Computed values

Calculations on a silicon vacancy near the interface of SiO2 with the (001) surface of relaxed Si0.25Ge0.75 (2.4 Å into the Si0.25Ge0.75 from interface 1, at a site bonded to 2 Ge + 2 Si) with TASK (remark: one site in one model; one charge is only metastable; the defect moves or rebonds away from this site; includes a wider rearrangement of the stack; its rebonding leaves an atom further out short of a bond; not converged with the cell's size; the same calculation in HSE06 missed its lab check) yield an ε(-2/-3) − E_VBM, Si0.25Ge0.75 of 0.99 eV.